{"compound": "cubic Au", "space_group": "Fm3̄m", "system": "freestanding (111) thin film (t = 1.19 nm), 5 layers of atoms, upper face decorated with ordered fluorine adatoms at an areal density of 6.8 nm⁻²", "method": "r²SCAN", "Fermi-level DOS normalized per conductor atom [states/(eV atom)]": 0.289}
{"compound": "a-InGaO (In:Ga = 1:1)", "system": "O atom (of a hydroxyl; neighbours Ga at 2.15 Å (which has 5 O), In at 2.16 Å (5 O), In at 2.35 Å (6 O); H at 0.979 Å; 0.98 Å from the defect) at interstitial H (charge +1; as a hydroxyl; nearest metals Ga at 2.5 Å, In at 2.6 Å, In at 2.9 Å, Ga at 3.1 Å and Ga at 3.2 Å)", "method": "r2SCAN with a full core hole", "remark": "such values missed their lab check; a learned potential made the glass", "defect-induced shift of the same atom's O K-edge onset [eV]": 2.16, "O K-edge XAS spectral centroid relative to that of the same atom in the absence of the defect [eV]": 0.64}
{"compound": "bare Ru(0001)", "system": "ordered monolayer of the carboxylic acid C12H25NO2 (R-COOH → RCOO* + ½ H2, R = 11-aminoundecyl), 3.97 molecules per nm², 1 per cell", "method": "BEEF-vdW on rev-vdW-DF2 geometries", "remark": "not checked against measurements", "SAM formation energy per molecule vs the unfunctionalized surface and gas-phase precursor (negative if exothermic) [eV]": -1.83, "work function of the bare surface [eV]": 5.23}
{"compound": "hydroxylated monoclinic HfO2(-111), with 2.3 terminal OH, 2.3 bridging OH and 2.3 H2O per nm²", "system": "reaction O-H* + Ta(NMe2)5 → O-Ta(NMe2)4* + HNMe2 (first ligand exchange), 1.31 nm² cell", "method": "HSE06-D3(BJ)//r2SCAN+rVV10", "remark": "r2SCAN+rVV10 missed its lab check on barriers", "surface reaction barrier from the adsorbed reactant, E_act [eV]": 0.22, "transition state energy with respect to the isolated reactants [eV]": -0.92, "reverse barrier from the adsorbed products [eV]": 0.51}
{"compound": "beta-Si₃N₄", "space_group": "P6₃/m", "system": "carbon–hafnium complex (C_{Si}–Hf_{Si}), charge +1, spin 1/2, about C1 symmetry, nucleus: Hf with 5 N at 1.99 to 2.78 Å, part of the defect, 3.22 Å from the atom with the most spin", "method": "HSE", "N↑ − N↓ in the atom's Voronoi cell [electrons]": -0.005, "d-orbital spin population in the atom's PAW sphere [electrons]": -0.003}
{"compound": "the reaction Si3H8* → SiH3SiH2SiH2* + H* on Si-terminated TaSi2(10-12) precovered with 15.7 F per nm²", "system": "1.53 nm² cell", "method": "optB88-vdW//rev-vdW-DF2", "remark": "the same calculation in rev-vdW-DF2 missed its lab check on clean surfaces' barriers; the layer has a lower arrangement that the search missed; the surface itself rearranges; counts from the reactant's rearranged layer; the search may have missed a lower arrangement of the layer; may include a further rebuilding of the surface", "apparent activation energy relative to the gas-phase reactant [eV]": 0.16}
{"compound": "clean TiN(100)", "system": "Co atom (in C11H10Co2O5; bonded to 5 C and Co) of the adsorbed product of the step CCTBA → CO* + C11H10Co2O5* (CCTBA dissociates at its Co-C bond), θ = 0.86 nm⁻²", "method": "r2SCAN on r2SCAN+rVV10 geometries", "remark": "the product may have lower forms; a charge-transfer final state, so the main line may lie higher", "atoms-in-molecules (AIM) charge on Co with the core vacancy present and its charge counted [e]": 0.38, "adsorbate Bader electron gain in the core-hole state (overstates charge transfer)": 0.72}
{"compound": "monoclinic yttrium aluminum nitride (YAl₃N₄)", "space_group": "Cm", "system": "lithium substitutional on yttrium, chemically ordered alloy", "method": "G0W0@r2SCAN + r2SCAN relaxation energies", "remark": "the host's gap may be too narrow; not converged with the cell's size; not checked against measurements", "(2+/+) CTL above the VBM [eV]": 0.48, "(+/0) CTL above the VBM [eV]": 1.02, "(0/-) CTL above the VBM [eV]": 2.09, "(-/2-) CTL above the VBM [eV]": 2.09}
{"compound": "activated complex in the gas-phase protolytic reaction between SiBr₄ and (CH₃)₂NNH₂ that yields SiBr₃NHN(CH₃)₂ and HBr", "system": "singlet reaction channel", "method": "ωB97X-D3(BJ)", "imag. freq. (abs. value) [cm^-1]": 123, "sum of Hirshfeld charges on the atoms of the first reactant [e]": -0.34}
{"compound": "initially bare 4H-SiC(112̄0) after adsorption of 1.9 F per nm²", "system": "reaction F(g) → F(surface), in-plane supercell area: 1.07 nm2", "method": "RPBE//r2SCAN+rVV10", "remark": "r2SCAN+rVV10 missed its lab check on metals", "mean energy change of the reaction on going from zero to this coverage [eV]": -5.11}
{"compound": "wurtzite GaN", "space_group": "P63mc", "system": "F on N's site next to Mn on Ga's site, charge -1, spin 5/2, about C1 symmetry, nucleus: Ga with 3 N at 1.96 to 2.03 Å and 1 F at 2.13 Å, 3.17 Å from the atom with the most spin", "method": "r2SCAN on HSE06 geometries", "remark": "the isotropic part lacks core polarization; in a test radical the isotropic part was over 25% off the all-electron value", "A_iso(⁶⁹Ga) [MHz]": 40.6, "Ga-69 dipolar hyperfine constant A_dip (A∥ = A_iso + 2A_dip) [MHz]": 1.54}
{"compound": "cubic hafnium nitride (HfN)", "space_group": "Fm3̄m", "system": "Heᵢ migration", "method": "r²SCAN", "remark": "not checked against measurements", "migration barrier for 3D diffusion without ZPE correction [eV]": 1.10, "ZPE-corrected migration barrier for 3D diffusion [eV]": 1.08}
{"compound": "Ca on Ga's site with added H near the interface of Al2O3 on GaN(0001)", "system": "Al₂O₃/GaN interface 1, gallium-polar (0001) orientation of the GaN, 3.3 Å into the GaN", "method": "TASK", "remark": "one site in one model; shallow levels aren't counted; its depth differs with its charge", "charge state stable throughout the band gap of GaN [e]": 0.00}
{"compound": "Y/Cl co-substituted polar orthorhombic Hf₀.₅Zr₀.₅O₂, Y at 6.25% of the cation sublattice and Cl at 3.12% of the anion sublattice", "system": "stress-free, Hf₁₅Zr₁₅Y₂O₆₂Cl₂ SQS supercell, one configuration", "method": "DFT-LDA", "remark": "not checked against measurements", "orientationally averaged ε∞": 5.34}
{"compound": "the reaction AlH(Cp)* → Al(Cp)* + H* on Al/Ru-terminated RuAl(110)", "method": "r2SCAN+rVV10//rev-vdW-DF2", "remark": "this method puts whole depositions too far uphill; an adsorbate's ring lies on the surface, and has nearly left its metal; the slab's lower magnetic state isn't used", "reaction energy for separately adsorbed reactants and products [eV]": 0.10}
{"compound": "a-GaZnO (Ga:Zn = 5:1)", "system": "Ga atom (bonded to 5 O; to 6 O without the defect; 3.48 Å from the defect) at an O vacancy (charge +2; the missing O was bonded to 3 Ga; nearest metals Ga at 2.0 Å, Ga at 2.1 Å, Ga at 2.7 Å, Ga at 2.7 Å and Zn at 3.2 Å)", "method": "LAK on r2SCAN geometries", "remark": "such values missed their lab check; a learned potential made the glass; the sign means little, as η is near 1", "⁷¹Ga quadrupolar coupling constant C_Q [MHz]": 18.2}
{"compound": "polar o-Hf₀.₂₅Zr₀.₇₅O₂ with 3.12% of the cations replaced by Sr and 1.56% of the O sites left vacant as compensation", "system": "0 GPa, one Zr₂₄Hf₇SrO₆₃ quasirandom supercell, spatially uniform +P to −P switching, cross-plane oxygen motion through Pbcm", "method": "r2SCAN+rVV10", "remark": "not checked against measurements", "polarization reversal barrier [meV per formula unit]": 135.2, "E_reversed − E_initial (dopants fixed in place) [meV per formula unit]": 0.3, "½ΔP on switching, c-axis component [μC/cm2]": 64.8}
{"compound": "C-type Y₂O₃", "system": "bismuth substitutional on yttrium, 6-fold O-coordinated Y site, mean distance 2.28 Å, total magnetic moment 1 μB for q = -1 and 0 μB for q = -2, metastable configuration for q = -1", "method": "HSE", "remark": "one charge is never the lowest (negative U); such barriers missed their lab check, and real ones can be far lower", "electron capture barrier Eb (classical, CCD, initial charge state q = -1) [eV]": 0.00, "Marcus barrier for electron capture in charge state -1 [eV]": 0.00}
{"compound": "reaction 5 TiCl4(g) + 3 SiCl4(g) + 16 H2(g) → Ti5Si3(s) + 32 HCl(g)", "method": "ωB97M(2) with measured sublimation enthalpies and rev-vdW-DF2's formation energy of the solid", "remark": "the same calculation in ωB97M-V missed its lab check", "ΔH_298K for the reaction [eV]": 23.13}
{"compound": "cubic BN", "system": "silicon–vacancy complex (Si_{B}–V_{B}), charge +1, spin 3/2, about Cs symmetry, nucleus: B with 4 N at 1.53 to 1.58 Å, 3.1 Å from the atom with the most spin, mean of 4 alike", "method": "DD-PBE0 on HSE06 geometries", "isotropic ¹¹B hyperfine coupling constant [MHz]": -6.59, "¹¹B anisotropic hyperfine constant b (A∥ = a + 2b) [MHz]": 1.06, "¹¹B nuclear quadrupole coupling eQV_zz/h [MHz]": 0.26, "N↑ − N↓ in the atom's Voronoi cell [electrons]": -0.005}
{"compound": "the reaction CHCHO* → HCO* + CH* on Ir(100)", "method": "optB88-vdW//rev-vdW-DF2", "remark": "not checked against measurements", "reaction energy for separately adsorbed reactants and products [eV]": -0.52}
{"compound": "substitutional Zr on the Si site near the interface of orthorhombic Hf₀.₅Zr₀.₅O₂(100) on amorphous SiO₂", "system": "within a-SiO₂, 1.5 Å beyond interface 1, first shell of 4 O", "method": "TASK", "remark": "one site in one model; the same calculation in HSE06 missed its lab check", "effective Hubbard correlation energy U of the defect at charge -1 [eV]": 0.49}
{"compound": "adsorbate-free Ta(110) surface", "system": "ordered monolayer of the alkyne C6H10 (R-C≡CH → RCC* + ½ H2, R = butyl), molecules packed at 3.72 per nm², 2 to a cell", "method": "rev-vdW-DF2", "remark": "this kind of calculation missed its lab check; such tilts were far too large", "average tilt of the tails away from the perpendicular to the surface [deg]": 48}
{"compound": "hydrolytic cleavage of the silicon–germanium bond of the SiGe model compound SiH₂(OH)-GeH₃ by H₃O⁺ in aqueous acid", "system": "reactants plus 3 explicit H2O, etchant conc. 1 M, direct non-adduct route", "method": "ωB97M-V/SMD//B3LYP-D4", "remark": "this method missed its lab check; in ωB97M-V/SMD it lies below a neighboring minimum, so is no barrier from that side; probably too high, as the hydronium must stay beside the bond", "G(TS2, 2 H transfers) − G(separated reactants) at 25 °C [kJ mol⁻¹]": 109.0}
{"compound": "an extra Zn atom in amorphous Si2N2O", "system": "charge +1, Fermi level at mid-gap, mean over cells' lowest sites", "method": "PBEsol on r2SCAN geometries", "remark": "not checked against measurements; a learned potential made the glass; the guest binds to a flaw of the glass in some cells", "solution energy relative to bulk Zn [eV]": 1.99, "solution energy (atomic Zn reference) [eV]": 0.40}
{"compound": "film of Hf₀.₅Zr₀.₅O₂ on SiO₂-covered Si(001)", "system": "Si atom (bonded to 4 O at 1.57 to 1.70 Å; 3.5 Å from the defect's centre; 0.9 Å into the amorphous Hf0.5Zr0.5O2 from the SiO2/Hf0.5Zr0.5O2 interface nearest the channel's lower face) at an O vacancy (charge +2; 2.3 Å into the amorphous SiO2 from the SiO2/Hf0.5Zr0.5O2 interface nearest the channel's lower face) in a stack", "method": "HSE06 ΔSCF", "remark": "atoms' shifts narrowly missed their lab check; one small model of the interface; includes a wider rearrangement of the stack; atoms move off their sites; the frozen core made Si's shifts 12% too large in test molecules", "Si 2p core-level shift (CLS) referenced to the same atom in the defect-free cell [eV]": -0.25}
{"compound": "solid Cd(C8H18O4)(hfac)2 (C8H18O4 has SMILES COCCOCCOCCOC)", "system": "molecular crystal, orthorhombic Pna2_1, primitive cell with 4 formula units", "method": "rev-vdW-DF2", "remark": "this method missed its lab check on differences between like compounds", "zero-point energy contribution to the sublimation enthalpy [kJ mol⁻¹]": -4.0}
{"compound": "perovskite phase of KNbO₃", "system": "single-domain R3m phase at 0 K, strain fixed at the stress-free geometry, pseudocubic a ≤ b ≤ c", "method": "GGA-PBEsol", "remark": "the same calculation in r2SCAN+rVV10 missed its lab check; the cell is polar, so this may be a frozen ferroelectric's response; one mode may be slightly unstable", "large-signal εr (E ∥ b, ±1 MV/cm)": 49.9, "induced polarization ΔPb at 1 MV/cm (E ∥ b, polarity with the weaker response) [μC/cm2]": 3.45, "energy stored per unit volume in a 1 MV/cm field along the stiffer of the ±b directions [J/cm³]": 1.65, "ΔPb from 0 to 1 MV/cm (E ∥ b, softer sense) [μC/cm2]": 5.21, "ESD at 1 MV/cm along b (softer bias polarity) [J/cm³]": 2.87}
{"compound": "cubic diamond (C)", "system": "substitutional scandium atom, μ_tot(q = 0) = 1 μB, μ_tot(q = -1) = 0 μB", "method": "HISS", "remark": "this method missed its lab check", "(0/-) CTL above the VBM [eV]": 2.31, "(0/-) CTL below the CBM [eV]": 3.71}
{"compound": "zinc-blende ZnS(110) with 1 ML of H₂S (one per surface Zn), one-third dissociated into SH and H", "system": "band of the rock of SH2 bonded to Zn (mixed with the wag of SH2 bonded to Zn; the lower in wavenumber of 2 such; one mode per cell) at the reacting site after the step S-H* + HfCl4 → S-HfCl3* + HCl, slab model with a cell area of 1.2 nm²", "method": "r2SCAN+rVV10", "remark": "not checked against measurements; the product may have lower forms", "IR intensity per cell with the field normal to the surface [km/mol]": 0.0}
{"compound": "interstitial O in amorphous InGaZnO4 of low density (5.24 g/cm³)", "system": "mean over sites", "method": "HISS + transition-state theory with r2SCAN prefactors", "remark": "a learned potential made the glass; not checked against measurements; it may sooner change its charge at most sites; a lower hop is often missed", "log₁₀ of the minimum-barrier O–O bond-hopping rate to another pair of O (per s), charge 0, at 100 °C": -10.8, "log₁₀ of the minimum-barrier O–O bond-hopping rate to another pair of O (per s), charge 0, at 250 °C": -4.0, "log₁₀ of the minimum-barrier O–O bond-hopping rate to another pair of O (per s), charge 0, at 400 °C": -0.1}
{"compound": "gas-phase addition reaction of WOCl₄ with H₂S giving W(OH)(SH)Cl₄", "method": "ωB97X-D3(BJ)", "Hirshfeld charge of W in the first reactant [e]": 0.69, "reacting H-S bond distance in reactant 2 [Å]": 1.34, "H–S Mayer bond order in the second reactant (reacting bond)": 0.99}